Cu (space group Fm-3m), O-O pair (interstitial O), 108-site supercell, 4.30 Å apart, sharing no host neighbours, each O beside 6 Cu by r²SCAN (remark: not checked against measurements) -> E_bind (> 0 attractive, < 0 repulsive) 0.027 eV